{"formula": "gas-phase ion-pair formation e⁻ + Zr(vinyl)Cl3 → Zr(vinyl)Cl2⁺ + Cl⁻ + e⁻", "xc": "B2GP-PLYP-D3(BJ)//ωB97X-D3(BJ)", "remark": "not checked against measurements", "0 K thermochemical threshold energy [eV]": 8.45}
{"formula": "gas-phase dissociative electron attachment e⁻ + RhMe3 → RhMe2 + CH3⁻", "xc": "ωB97M-V//ωB97X-D3(BJ)", "remark": "not checked against measurements", "0 K thermochemical threshold energy [eV]": 2.33}
{"formula": "gas-phase dissociative electron attachment e⁻ + Si(iBu)F3 → Si(iBu)F2⁻ + F", "xc": "B2GP-PLYP-D3(BJ)//ωB97X-D3(BJ)", "remark": "not checked against measurements", "0 K thermochemical threshold energy [eV]": 5.40}
{"formula": "gas-phase dissociative ionization e⁻ + Zr(MeCp)2Me(OMe) → Zr(MeCp)Me(OMe) + MeCp⁺ + 2 e⁻", "xc": "B2GP-PLYP-D3(BJ)//ωB97X-D3(BJ)", "remark": "not checked against measurements; a ground state's spin is unsure", "0 K thermochemical threshold energy [eV]": 12.01}
{"formula": "the gas-phase dissociative ionization e⁻ + nPrOH → nPr + OH⁺ + 2 e⁻", "case": "parent molecule: 1-propanol", "xc": "r²SCAN-D4//ωB97X-D3(BJ)", "0 K thermochemical threshold energy [eV]": 16.68}
{"formula": "the gas-phase ion-pair formation e⁻ + Ir(NO) → Ir⁻ + NO⁺ + e⁻", "xc": "B2GP-PLYP-D3(BJ)//ωB97X-D3(BJ)", "remark": "not checked against measurements; includes a large, rough spin-orbit shift", "0 K thermochemical threshold energy [eV]": 11.24}
{"formula": "dissociative attachment of a free electron to CH2FI (gas phase, products CHFI⁻ and H)", "xc": "PBE0-D3(BJ)//ωB97X-D3(BJ)", "remark": "not checked against measurements", "0 K thermochemical threshold energy [eV]": 2.64}
{"formula": "loss of Cl⁻ from WOCl3 on gas-phase electron attachment to leave neutral WOCl2", "xc": "ωB97M-V//ωB97X-D3(BJ)", "remark": "not checked against measurements; a ground state's spin is unsure", "0 K thermochemical threshold energy [eV]": 0.16}
{"formula": "loss of H⁻ from ZnH(OH) on gas-phase electron attachment to leave neutral Zn(OH)", "xc": "r²SCAN-D4//ωB97X-D3(BJ)", "remark": "not checked against measurements", "0 K thermochemical threshold energy [eV]": 2.72}
{"formula": "gas-phase ion-pair formation e⁻ + SnMe(SiH3) → Sn(SiH3)⁺ + CH3⁻ + e⁻", "xc": "CCSD(T)//ωB97X-D3(BJ)", "remark": "not checked against measurements", "0 K thermochemical threshold energy [eV]": 9.36}
{"formula": "gas-phase ion-pair formation e⁻ + Zr(vinyl)4 → Zr(vinyl)3⁺ (rearranged) + C2H3⁻ + e⁻", "xc": "r²SCAN-D4//ωB97X-D3(BJ)", "remark": "not checked against measurements", "0 K thermochemical threshold energy [eV]": 8.09}
{"formula": "dissociative ionization of gaseous GeF2(NH2)2 to GeF2(NH2)⁺ + NH2 + 2e⁻ by electron impact", "xc": "PBE0-D3(BJ)//ωB97X-D3(BJ)", "remark": "not checked against measurements", "0 K thermochemical threshold energy [eV]": 12.20}